DFT results

According to DFT (r2SCAN), one I atom captured by the Ni monovacancy in Ni$_{3}$Al (Pm-3m, #221) (I coordinated by 11 Ni and 1 Al, one Al displaced from its lattice site onto the Ni sublattice) (remark: not checked against measurements; run without spin, though r2SCAN would give the crystal moments; the lowest interstitial has a host atom off its site, which may take a high barrier to reach; in the undisturbed crystal it would dissolve less, bind to vacancies much more strongly and perhaps move faster; the small cell strains the interstitial, raising its energy) has a binding energy E$_{b}$ between the vacancy and the I interstitial (zero-point vibrations omitted, positive if binding is favourable) of 5.13 eV and a vacancy trapping energy of interstitial iodine with zero-point correction (positive when trapping is favorable) of 5.14 eV. According to PBEsol on rescaled r2SCAN geometries, one I atom captured by the Si monovacancy in CoSi (P2$_{1}$3, #198) (I with 7 Co and 6 Si neighbors) (remark: not checked against measurements; the small cell strains the interstitial, raising its energy) has a binding energy E$_{b}$ between the vacancy and the I interstitial (zero-point vibrations omitted, positive if binding is favourable) of 8.63 eV and a vacancy trap binding energy for the iodine interstitial (attraction positive, r2SCAN ZPVE included) of 8.62 eV. According to r2SCAN+rVV10 on rescaled r2SCAN geometries, I trapped at a vacancy of Si in IrSi (Pnma) (I next to 6 Ir and 4 Si) (remark: not checked against measurements; the lowest interstitial has a host atom off its site, which may take a high barrier to reach; the small cell strains the interstitial, raising its energy) has a binding energy E$_{b}$ between the vacancy and the I interstitial (zero-point vibrations omitted, positive if binding is favourable) of 5.40 eV and a vacancy trap binding energy for the iodine interstitial (attraction positive, r2SCAN ZPVE included) of 5.40 eV.